Calculated properties

| Compound | Space group | Case | Functional | Remark | Result |
|---|---|---|---|---|---|
| tetragonal Rb2SrCdAs2 | #115 | - | r2SCAN meta-GGA | - | lattice constant a 4.960 Å; lattice constant c 8.208 Å |
| monoclinic Ge4Se3S | #8 | - | SevenNet-l3i5 (machine-learned potential) | doubtful: it includes the strain energy of another functional's geometry | energy of mixing from GeS and GeSe in the P3m1 structure -0.705 meV/atom |
| rhombohedral Ti2Ir3Sn2 | #160 | (11-20) face, 4.4 Å film | PET-OMat-S (machine-learned potential) | - | surface energy 1.3 J/m2 |
| MgMoN2 | P63/mmc | Te substituting for Mo, 1 in 8 | r2SCAN meta-GGA | - | lattice constant a 2.946 Å; lattice constant c 10.54 Å; mean distance from the doped site to its 6 nearest neighbours 2.180 Å; change in volume per atom 2.676 % |
| K4In4AsP3 | P1 | - | DFT-LDA | doubtful: it includes the strain energy of another functional's geometry | energy of formation -0.4 eV/atom |
| hexagonal MoRu4Co | #187 | (11-20) face, 8.1 Å film | vdW-DF2 | - | density of states within about 0.2 eV of the Fermi level 1.338 states/eV per atom; spin polarisation near the Fermi level -8.02 %; largest spin moment on one atom 1.722 μB |
| tetragonal ZrNbSi2As2 | #99 | Zr-site W, 1 in 4 | r2SCAN-L | doubtful: it includes the strain energy of another functional's geometry | substitution energy 2.0 eV |
| Mn2RuC6N6 | P-31m | neutral Ru-on-Mn antisite, 30-atom cell, from the pure elements | r2SCAN meta-GGA | - | defect formation energy 3.3 eV |
| SrMgC4 | C2/m | - | BEEF-vdW | doubtful: it includes the strain energy of another functional's geometry | energy of formation 0.0 eV/atom |
| Y2BiTe | R-3m | - | HSE06 hybrid DFT | doubtful: it includes the strain energy of another functional's geometry | energy of formation -1.4 eV/atom |
| monoclinic Y5SiSe5 | #12 | (100) face, 12.1 Å film | HSE06 hybrid DFT | - | density of states within about 0.2 eV of the Fermi level 0.239 states/eV per atom |
| orthorhombic Cs2Ru4As3P | #38 | - | GGA-PBEsol | - | calculated band gap 0.0 eV |
| rhombohedral RbCrSe2 | #160 | neutral Se vacancy (site 2 of 2), 28-atom cell, from the pure elements | PET-OMat-S (machine-learned potential) | - | defect formation energy 2.7 eV |
| rhombohedral Ag2GaAl4 | #166 | - | SevenNet-0 (machine-learned potential) | - | shear modulus (Hill average) 15.82 GPa; Young's modulus (Hill average) 44.40 GPa; elastic constant C11 89.44 GPa; elastic constant C12 61.92 GPa; elastic constant C13 71.62 GPa; elastic constant C33 115.2 GPa |
| orthorhombic GeCu2O4 | #70 | Ge-site Mo, 1 in 4 | BEEF-vdW | doubtful: it includes the strain energy of another functional's geometry | substitution energy -1.8 eV |
| cubic RuPd7 | #225 | neutral O interstitial, 32-atom cell, Ru-rich | vdW-DF-C09 | doubtful: it includes the strain energy of another functional's geometry | defect formation energy -0.2 eV |